{"compound": "dissociation of adsorbed AlFI2 into adsorbed AlI2 and F on the Al/Co-terminated CoAl(110) surface", "method": "harmonic transition-state theory on r2SCAN+rVV10//rev-vdW-DF2", "remark": "the same calculation in rev-vdW-DF2 missed its lab check on barriers; an adsorbate has partly split; the energy of spin polarization is rev-vdW-DF2's; the barrier may be too low, as DFT didn't follow the whole path; the slab's lower magnetic state isn't used", "base-10 logarithm of the forward reaction rate constant in s⁻¹ at 200 °C": -8.3, "base-10 logarithm of the forward reaction rate constant in s⁻¹ at 300 °C": -4.5, "base-10 logarithm of the forward reaction rate constant in s⁻¹ at 400 °C": -1.9}
{"compound": "surface reaction Al(CH3)3F_ads → Al(CH3)3_ads + F_ads on single-crystal Ru(0001)", "method": "harmonic transition-state theory on r2SCAN+rVV10//rev-vdW-DF2", "remark": "the same calculation in rev-vdW-DF2 missed its lab check on barriers; a bond is so stretched that an adsorbate may be little more than its pieces; a pose with a barely broken bond is lower; only an estimate, as no saddle converged", "base-10 logarithm of the forward reaction rate constant in s⁻¹ at 200 °C": -1.4, "base-10 logarithm of the forward reaction rate constant in s⁻¹ at 300 °C": 1.3, "base-10 logarithm of the forward reaction rate constant in s⁻¹ at 400 °C": 3.2}
{"compound": "the reaction AlH(CH3)2Br* → AlH(CH3)2* + Br* on Al-terminated Al3Ta(110)", "method": "harmonic transition-state theory on RPBE//rev-vdW-DF2", "remark": "the barrier may be too low, as DFT didn't follow the whole path", "base-10 logarithm of the forward reaction rate constant in s⁻¹ at 200 °C": 3.2, "base-10 logarithm of the forward reaction rate constant in s⁻¹ at 300 °C": 4.7, "base-10 logarithm of the forward reaction rate constant in s⁻¹ at 400 °C": 5.7, "log₁₀(k_−1/s⁻¹), reverse step, per site with θ = 1 for each reacting adsorbate, T = 300 °C": 4.6}
{"compound": "conversion of adsorbed CHCHCHCHC and adsorbed oxygen into adsorbed CHCCHCHC and adsorbed OH on Ni(111)", "method": "harmonic transition-state theory on rev-vdW-DF2", "remark": "this method missed its lab check on barriers; a much lower path may exist", "log10 of the site-normalized forward rate constant in s⁻¹ at unit coverages, 200 °C": -0.7, "log10 of the site-normalized forward rate constant in s⁻¹ at unit coverages, 300 °C": 1.8, "log10 of the site-normalized forward rate constant in s⁻¹ at unit coverages, 400 °C": 3.5, "log₁₀(k_−1/s⁻¹), reverse step, per site with θ = 1 for each reacting adsorbate, T = 300 °C": 0.5}
{"compound": "SiIOCH(CH2N(CH3)2)(CH3)* → SiI* + dmap* on the Ni/Si-terminated NiSi(111) surface", "system": "dmap: 1-dimethylamino-2-propoxide", "method": "harmonic transition-state theory on r2SCAN+rVV10//rev-vdW-DF2", "remark": "the same calculation in rev-vdW-DF2 missed its lab check on barriers; close to its periodic image, so may depend on the cell's size; the barrier may be too low, as DFT didn't follow the whole path", "base-10 logarithm of the forward reaction rate constant in s⁻¹ at 200 °C": 11.9, "base-10 logarithm of the forward reaction rate constant in s⁻¹ at 300 °C": 12.0, "base-10 logarithm of the forward reaction rate constant in s⁻¹ at 400 °C": 12.0, "log₁₀(k_−1/s⁻¹), reverse step, per site with θ = 1 for each reacting adsorbate, T = 300 °C": 2.6}
{"compound": "the reaction W(OH)Cl4* → WCl4* + OH* on W(110)", "method": "harmonic transition-state theory on RPBE//rev-vdW-DF2", "base-10 logarithm of the forward reaction rate constant in s⁻¹ at 200 °C": 11.6, "base-10 logarithm of the forward reaction rate constant in s⁻¹ at 300 °C": 11.9, "base-10 logarithm of the forward reaction rate constant in s⁻¹ at 400 °C": 12.0, "log₁₀(k_−1/s⁻¹), reverse step, per site with θ = 1 for each reacting adsorbate, T = 300 °C": 8.5}
{"compound": "chlorine transfer from TiNCl* to the N/Ti-terminated TiN(100) surface to give TiN* and Cl*", "method": "harmonic transition-state theory on r2SCAN+rVV10//rev-vdW-DF2", "remark": "the same calculation in rev-vdW-DF2 missed its lab check on barriers", "base-10 logarithm of the forward reaction rate constant in s⁻¹ at 200 °C": -2.2, "base-10 logarithm of the forward reaction rate constant in s⁻¹ at 300 °C": 0.3, "base-10 logarithm of the forward reaction rate constant in s⁻¹ at 400 °C": 2.1, "log₁₀(k_−1/s⁻¹), reverse step, per site with θ = 1 for each reacting adsorbate, T = 300 °C": 11.0}
{"compound": "Al(N(CH3)3)* → Al* + N(CH3)3* on Al-terminated Al3Ti(110)", "method": "harmonic transition-state theory on r2SCAN+rVV10//rev-vdW-DF2", "remark": "the same calculation in rev-vdW-DF2 missed its lab check on barriers", "base-10 logarithm of the forward reaction rate constant in s⁻¹ at 200 °C": 6.1, "base-10 logarithm of the forward reaction rate constant in s⁻¹ at 300 °C": 7.4, "base-10 logarithm of the forward reaction rate constant in s⁻¹ at 400 °C": 8.3, "log₁₀(k_−1/s⁻¹), reverse step, per site with θ = 1 for each reacting adsorbate, T = 300 °C": 7.1}
{"compound": "MoO2Cl2* + SiH3* → MoO2Cl* + SiH3Cl* on Mo5Si3(110) (Si termination)", "method": "harmonic transition-state theory on rev-vdW-DF2", "remark": "this method missed its lab check on barriers", "log10 of the site-normalized forward rate constant in s⁻¹ at unit coverages, 200 °C": 0.0, "log10 of the site-normalized forward rate constant in s⁻¹ at unit coverages, 300 °C": 2.3, "log10 of the site-normalized forward rate constant in s⁻¹ at unit coverages, 400 °C": 3.9, "log₁₀(k_−1/s⁻¹), reverse step, per site with θ = 1 for each reacting adsorbate, T = 300 °C": 2.1}
{"compound": "CHCCHCH(C)O* → CHCCH* + CCHO* on Mo(111)", "method": "harmonic transition-state theory on RPBE//rev-vdW-DF2", "base-10 logarithm of the forward reaction rate constant in s⁻¹ at 200 °C": 7.4, "base-10 logarithm of the forward reaction rate constant in s⁻¹ at 300 °C": 8.5, "base-10 logarithm of the forward reaction rate constant in s⁻¹ at 400 °C": 9.3, "log₁₀(k_−1/s⁻¹), reverse step, per site with θ = 1 for each reacting adsorbate, T = 300 °C": 0.8}
{"compound": "bond scission of adsorbed AlCl₃ that gives AlCl₂* and Cl* on iridium (111)", "method": "harmonic transition-state theory on optB88-vdW//rev-vdW-DF2", "remark": "the same calculation in rev-vdW-DF2 missed its lab check on barriers", "base-10 logarithm of the forward reaction rate constant in s⁻¹ at 200 °C": 9.1, "base-10 logarithm of the forward reaction rate constant in s⁻¹ at 300 °C": 9.8, "base-10 logarithm of the forward reaction rate constant in s⁻¹ at 400 °C": 10.2, "log₁₀(k_−1/s⁻¹), reverse step, per site with θ = 1 for each reacting adsorbate, T = 300 °C": 9.9, "log10 of the fraction of gas-phase collisions with the surface that lead to reaction at 300 °C": 0.0}
{"compound": "the reaction SiHN(C(CH3)(NCH3))(CH3)* → SiN(C(CH3)(NCH3))(CH3)* + H* on Co/Si-terminated CoSi(100)", "method": "harmonic transition-state theory on optB88-vdW//rev-vdW-DF2", "remark": "the same calculation in rev-vdW-DF2 missed its lab check on barriers", "base-10 logarithm of the forward reaction rate constant in s⁻¹ at 200 °C": 10.5, "base-10 logarithm of the forward reaction rate constant in s⁻¹ at 300 °C": 10.9, "base-10 logarithm of the forward reaction rate constant in s⁻¹ at 400 °C": 11.3, "log₁₀(k_−1/s⁻¹), reverse step, per site with θ = 1 for each reacting adsorbate, T = 300 °C": 13.1}
{"compound": "the reaction HMe-amd* → Me-amd* + H* on Cu(111)", "system": "HMe-amd: N,N'-dimethylacetamidine, Me-amd: N,N'-dimethylacetamidinate", "method": "harmonic transition-state theory on RPBE//rev-vdW-DF2", "base-10 logarithm of the forward reaction rate constant in s⁻¹ at 200 °C": 2.9, "base-10 logarithm of the forward reaction rate constant in s⁻¹ at 300 °C": 4.6, "base-10 logarithm of the forward reaction rate constant in s⁻¹ at 400 °C": 5.8, "log₁₀(k_−1/s⁻¹), reverse step, per site with θ = 1 for each reacting adsorbate, T = 300 °C": 6.2, "log10 of the fraction of gas-phase collisions with the surface that lead to reaction at 300 °C": -14.2}
{"compound": "dissociation of adsorbed HCO into adsorbed CH and O on the Al/Ni-terminated NiAl(110) surface", "method": "harmonic transition-state theory on rev-vdW-DF2", "remark": "this method missed its lab check on barriers", "base-10 logarithm of the forward reaction rate constant in s⁻¹ at 200 °C": 6.8, "base-10 logarithm of the forward reaction rate constant in s⁻¹ at 300 °C": 7.9, "base-10 logarithm of the forward reaction rate constant in s⁻¹ at 400 °C": 8.6, "log₁₀(k_−1/s⁻¹), reverse step, per site with θ = 1 for each reacting adsorbate, T = 300 °C": -1.0}
{"compound": "breakdown of CNC already adsorbed on cobalt (0001) into CN* and adsorbed C", "method": "harmonic transition-state theory on RPBE//rev-vdW-DF2", "base-10 logarithm of the forward reaction rate constant in s⁻¹ at 200 °C": 8.6, "base-10 logarithm of the forward reaction rate constant in s⁻¹ at 300 °C": 9.5, "base-10 logarithm of the forward reaction rate constant in s⁻¹ at 400 °C": 10.1, "log₁₀(k_−1/s⁻¹), reverse step, per site with θ = 1 for each reacting adsorbate, T = 300 °C": 4.5}
{"compound": "BN* → B* + N* on the Si-terminated IrSi(011) surface (b < a < c setting)", "method": "harmonic transition-state theory on RPBE//rev-vdW-DF2", "base-10 logarithm of the forward reaction rate constant in s⁻¹ at 200 °C": -15.3, "base-10 logarithm of the forward reaction rate constant in s⁻¹ at 300 °C": -10.3, "base-10 logarithm of the forward reaction rate constant in s⁻¹ at 400 °C": -6.9, "log₁₀(k_−1/s⁻¹), reverse step, per site with θ = 1 for each reacting adsorbate, T = 300 °C": 8.6}
{"compound": "the reaction Rh(CH2CHCH2)2* → Rh(CH2CHCH2)* + CH2CHCH2* on Rh(211)", "method": "harmonic transition-state theory on optB88-vdW//rev-vdW-DF2", "remark": "the same calculation in rev-vdW-DF2 missed its lab check on barriers", "base-10 logarithm of the forward reaction rate constant in s⁻¹ at 200 °C": 13.0, "base-10 logarithm of the forward reaction rate constant in s⁻¹ at 300 °C": 13.0, "base-10 logarithm of the forward reaction rate constant in s⁻¹ at 400 °C": 13.0, "log₁₀(k_−1/s⁻¹), reverse step, per site with θ = 1 for each reacting adsorbate, T = 300 °C": 7.3}
{"compound": "the reaction SiClN(C(CH3)(NCH3))(CH3)* → SiN(C(CH3)(NCH3))(CH3)* + Cl* on Ru/Si-terminated CsCl-type RuSi(110)", "method": "harmonic transition-state theory on r2SCAN+rVV10//rev-vdW-DF2", "remark": "the same calculation in rev-vdW-DF2 missed its lab check on barriers; the surface itself rearranges", "base-10 logarithm of the forward reaction rate constant in s⁻¹ at 200 °C": 1.4, "base-10 logarithm of the forward reaction rate constant in s⁻¹ at 300 °C": 3.4, "base-10 logarithm of the forward reaction rate constant in s⁻¹ at 400 °C": 4.8}
{"compound": "RuH(PF3)* → Ru(PF3)* + H* on the Al-terminated RuAl(100) surface", "method": "harmonic transition-state theory on optB88-vdW//rev-vdW-DF2", "remark": "the same calculation in rev-vdW-DF2 missed its lab check on barriers", "base-10 logarithm of the forward reaction rate constant in s⁻¹ at 200 °C": 4.8, "base-10 logarithm of the forward reaction rate constant in s⁻¹ at 300 °C": 6.1, "base-10 logarithm of the forward reaction rate constant in s⁻¹ at 400 °C": 7.1, "log₁₀(k_−1/s⁻¹), reverse step, per site with θ = 1 for each reacting adsorbate, T = 300 °C": 9.2}
{"compound": "dissociation of adsorbed CH2CHCHC into adsorbed CHCHCHC and H on the Al/Ir-terminated IrAl(110) surface", "method": "harmonic transition-state theory on optB88-vdW//rev-vdW-DF2", "remark": "the same calculation in rev-vdW-DF2 missed its lab check on barriers", "base-10 logarithm of the forward reaction rate constant in s⁻¹ at 200 °C": 7.4, "base-10 logarithm of the forward reaction rate constant in s⁻¹ at 300 °C": 8.5, "base-10 logarithm of the forward reaction rate constant in s⁻¹ at 400 °C": 9.2, "log₁₀(k_−1/s⁻¹), reverse step, per site with θ = 1 for each reacting adsorbate, T = 300 °C": 6.1}
{"compound": "the reaction Mo(HBr)NBr* → MoNBr* + HBr* on Mo/N-terminated β-Mo2N(001)", "method": "harmonic transition-state theory on r2SCAN+rVV10//rev-vdW-DF2", "remark": "the same calculation in rev-vdW-DF2 missed its lab check on barriers", "base-10 logarithm of the forward reaction rate constant in s⁻¹ at 200 °C": 10.1, "base-10 logarithm of the forward reaction rate constant in s⁻¹ at 300 °C": 10.5, "base-10 logarithm of the forward reaction rate constant in s⁻¹ at 400 °C": 10.8, "log₁₀(k_−1/s⁻¹), reverse step, per site with θ = 1 for each reacting adsorbate, T = 300 °C": 8.7}
{"compound": "the reaction Rh(cyclo[CCHCHCHCH])* → Rh* + cyclo[CCHCHCHCH]* on Al/Rh-terminated RhAl(110)", "method": "harmonic transition-state theory on rev-vdW-DF2", "remark": "this method missed its lab check on barriers; the saddle has no imaginary mode on a rigid slab", "base-10 logarithm of the forward reaction rate constant in s⁻¹ at 200 °C": 6.0, "base-10 logarithm of the forward reaction rate constant in s⁻¹ at 300 °C": 7.2, "base-10 logarithm of the forward reaction rate constant in s⁻¹ at 400 °C": 8.0, "log₁₀(k_−1/s⁻¹), reverse step, per site with θ = 1 for each reacting adsorbate, T = 300 °C": 12.0}
{"compound": "the reaction Ta((CH3)3CN)(N(CH3)2)3(NH)* + H* → Ta((CH3)3CN)(N(CH3)2)2(NH)* + HN(CH3)2* on N-terminated ε-TaN(10-11)", "method": "harmonic transition-state theory on optB88-vdW//rev-vdW-DF2", "remark": "the same calculation in rev-vdW-DF2 missed its lab check on barriers; a much lower path may exist", "log10 of the site-normalized forward rate constant in s⁻¹ at unit coverages, 200 °C": -14.2, "log10 of the site-normalized forward rate constant in s⁻¹ at unit coverages, 300 °C": -9.3, "log10 of the site-normalized forward rate constant in s⁻¹ at unit coverages, 400 °C": -5.9, "log₁₀(k_−1/s⁻¹), reverse step, per site with θ = 1 for each reacting adsorbate, T = 300 °C": -14.6}
{"compound": "the reaction TiI4* + H* → TiI3* + HI* on Si-terminated TiSi(210) (axes b < c < a)", "method": "harmonic transition-state theory on r2SCAN+rVV10//rev-vdW-DF2", "remark": "the same calculation in rev-vdW-DF2 missed its lab check on barriers; probably too high; no saddle, and the path may rise further", "log10 of the site-normalized forward rate constant in s⁻¹ at unit coverages, 200 °C": -6.7, "log10 of the site-normalized forward rate constant in s⁻¹ at unit coverages, 300 °C": -3.0, "log10 of the site-normalized forward rate constant in s⁻¹ at unit coverages, 400 °C": -0.4, "log₁₀(k_−1/s⁻¹), reverse step, per site with θ = 1 for each reacting adsorbate, T = 300 °C": 4.5}